Simulation summary

formula	system	theory	remark	isotropic ¹⁷⁷Hf hyperfine coupling a [MHz]	axial ¹⁷⁷Hf hyperfine coupling b (A∥ = a + 2b) [MHz]
monoclinic hafnium dioxide	pair made of sulfur substituting for oxygen and strontium substituting for hafnium, charge -1, spin 1/2, on the O site with 3 Hf at a mean 2.08 Å, about C1 symmetry, nucleus: Hf with 7 O at 2.06 to 2.25 Å and 1 S at 2.73 Å, 2.73 Å from the atom with the most spin	r2SCAN on HSE06 geometries	this charge is never the stable one; the isotropic part lacks core polarization	-11.2	0.31